Calculated properties

| Compound | Case | Method | Remark | Result |
|---|---|---|---|---|
| antimony interstitial in amorphous Ti42C17N41 | inserted into the largest voids, then relaxed, average over sites | RPBE on r2SCAN geometries | the same calculation in r2SCAN missed its lab check; a learned potential made the glass; an estimate, as the glass settled further at some sites; some hops end in hardly any well; single hops understate the barrier to diffusion | solution energy at the easiest hop's saddle (against bulk Sb) 3.51 eV |
| gallium interstitial in amorphous Ru46W28N26 | inserted into the largest voids, then relaxed, average over sites | PBEsol on r2SCAN geometries | the same calculation in r2SCAN missed its lab check; a learned potential made the glass; the glass settled further at some sites; an estimate, as the glass settled further at some sites; single hops understate the barrier to diffusion | solution energy at the easiest hop's saddle (against bulk Ga) 1.15 eV |